Computed values

At the PET-OMat-S (machine-learned potential) level, In2MgN4Sn (I-42m) (keeping the MgIn2GeN4 lattice) shows a K_0 of 169 GPa.
At the CAM-B3LYP level, BrPoSb (P3m1) shows a computed band-gap energy of 2.71 eV.
At the GGA-PBEsol level, Co3Cr (I4/mmm) (biaxial ε_∥ = +1%, (001) plane) (remark: doubtful) shows an out-of-plane strain ε_⊥ for the (001) orientation of -0.932 %.
According to DD-r2SCANH, C12H8AgN5O3 (C2) has a computed band-gap energy of 4.97 eV.